- bare (110)-oriented tungsten surface, surface W atom (bonded to 2 H and 10 W; 0.1 Å above the adsorbate-free surface's top heavy atom) beside intact adsorbed H2, coverage 0.88 × 10¹⁴ cm⁻²: r2SCAN ΔSCF on r2SCAN+rVV10 geometries (remark: its lab check passed, but had no case like this; partly dissociated, with a bond stretched by over 18%; at best metastable, as a reacted form is lower) Fermi-referenced W 4f7/2 XPS binding energy calibrated to a single measured peak 30.98 eV, XPS chemical shift of W 4f7/2 from the substrate component -0.41 eV, W 4f7/2 initial-state shift vs. the substrate line -0.31 eV, final-state (screening) contribution to the W 4f7/2 binding energy shift from the substrate line -0.10 eV
- B at the coincidence interface of Ru(0001) with Al-terminated α-Al2O3(0001), preferred site, area per solute 0.76 nm², surface cell ratio 3:1, relative rotation 30°, residual Al2O3 strain -1.6% / -1.6%: r2SCAN (remark: an idealized interface, with no sites tried inside the Al2O3; a lower structure may exist) closest B-Ru separation at the solute atom 2.10 Å, closest B-Al separation at the solute atom 2.57 Å, net Bader charge of the B solute -0.27 e, B solute Voronoi volume 12.4 Å^3
- outward diffusion of O at the Al/Ni-terminated NiAl(110) surface, the most weakly bound atom of an adsorbed layer of 10.0 O atoms/nm² (7 per cell), with the others left on the surface, from its most stable site 2.15 to 4.3 Å deep to that up to 2.15 Å deep: r2SCAN+rVV10 on rescaled rev-vdW-DF2 geometries (remark: not checked against measurements) overall ΔE‡ (no ZPE correction) 0.58 eV
- iridium [Fm-3m], 1/2⟨110⟩ edge dislocation with an F interstitial, 1/2⟨110⟩(111) slip system, dislocation line along ⟨112⟩, one defect every 9.4 Å along the dislocation: PBEsol (remark: the same calculation in r2SCAN missed its lab check in other metals) binding energy to the dislocation (positive = attractive) 3.79 eV
- diamond cubic elemental silicon [Fd-3m], nitrogen–vacancy pair (N_{Si}–v_{Si}), charge 0, Cs symmetry, local vibrational mode: the 2nd highest of 2: r2SCAN harmonic vibrational frequency 669 cm^-1, harmonic vibrational frequency (64-site supercell, single k-point) 660 cm^-1, harmonic LVM frequency (defect nitrogen as ¹⁵N instead of ¹⁴N) 651 cm^-1, harmonic frequency with one ²⁸Si atom 1.84 Å from the defect's N replaced by ³⁰Si 666 cm^-1
- isolated system of one neutral neon atom and one neutral iodine atom, lowest state found, E(AB) − E(A) − E(B): scalar-relativistic CCSD(T) (remark: not checked against measurements) E_int at R = 0.5 Å 1033.0 eV, E_int at R = 0.6 Å 597.1 eV, E_int at R = 0.7 Å 370.2 eV, E_int at R = 0.8 Å 235.1 eV, E_int at R = 0.9 Å 146.7 eV, E_int at R = 1 Å 91.50 eV
- a parallel bilayer of MoSe2 with its upper layer shifted 5/12 of the cell's long diagonal from AbA AbA stacking, at -1% biaxial strain, sites lettered from the bottom, anions in capitals, AbA BcB is at 1/3: r2SCAN+rVV10 (remark: not checked against measurements) total energy relative to the AbA BcB configuration 8.12 meV per unit cell, vertical distance between the nearest atomic planes of adjacent layers 3.338 Å, electrostatic potential step Δφ across the slab (vacuum above minus below) -28.9 mV
- transition state of the gas-phase reaction Al(CH3CH(CH3)O)(CH3)2 + cyclo[NHSiH2NHSiH2] → Al(NHSiH2NHSiH2CH3)(CH3CH(CH3)O)(CH3), singlet path; second reactant: a molecular model of a silazane ring of two Si; surface modeled: silicon nitride: ωB97X-D3(BJ) abs(ν_imag) 225 cm^-1, Al···Si separation in the additional bonding contact between the reactants 2.69 Å, MBO(Al–Si) for the additional bond between reactants 1 and 2 0.19, Hirshfeld charge of the first reactant fragment -0.01 e
- gas-phase reaction GaH2I → GaH + HI: transition-state theory on ωB97M(2)//PBE0-D3(BJ) (remark: not checked against measurements) lg(k∞/s⁻¹) at T = 200 °C -9.6, lg(k∞/s⁻¹) at T = 300 °C -5.5, lg(k∞/s⁻¹) at T = 400 °C -2.6
- a-GaZnO (Ga:Zn = 1:2), H atom (neighbours Ga at 1.55 Å (which has 3 O); nearest O at 2.74 and 2.85 Å) at an O vacancy holding one H (charge 0; as H on metal; the missing O was bonded to 2 Ga and 2 Zn; nearest metals Ga at 1.8 Å, Zn at 2.6 Å, Zn at 2.8 Å, Zn at 3.3 Å and Ga at 3.4 Å): r2SCAN (remark: not checked against measurements; a learned potential made the glass; this form is never the stable one in HSE06) one-third of the trace of the ¹H hyperfine tensor 6.3 MHz, A_min(¹H) (hyperfine principal value of smallest magnitude) 4.5 MHz, intermediate-magnitude principal value of the ¹H hyperfine tensor 5.1 MHz, principal ¹H hyperfine coupling constant of greatest magnitude 9.3 MHz
- substitutional Sn at a lattice site 2.2 Å below the stepped Rh(211) surface: rev-vdW-DF2 vertical position of Sn above the clean surface's outermost atoms -2.19 Å, deviation of the tin atom from the regular lattice position 0.04 Å, Sn–Rh nearest-neighbour distance 2.66 Å, Sn Bader charge 0.90 e, largest host-lattice atomic displacement u_max 0.09 Å
- a-In–Ga–Zn–O with cation ratio In:Ga:Zn = 2:1:1, In atom (with a share of the trapped electrons; neighbours O at 2.10, 2.18, 2.35 and 2.52 Å; nearest metal Ga at 2.77 Å; 2.86 Å from the defect) at interstitial H (charge -1; as a hydroxyl; nearest metals Ga at 2.4 Å, Zn at 2.6 Å, Ga at 2.6 Å, Ga at 2.6 Å and In at 2.9 Å): HSE06 ΔSCF on r2SCAN geometries (remark: not checked against measurements; a learned potential made the glass; the structure isn't a minimum in HSE06; metals trap two of the electrons, and in HSE06 such forms are almost never as stable as charge +1; includes a lasting rearrangement of the glass; without the cell's charged background, about 0.2 eV higher per unit of positive charge) indium 3d core-level binding energy minus its mean value in the film without defects 0.17 eV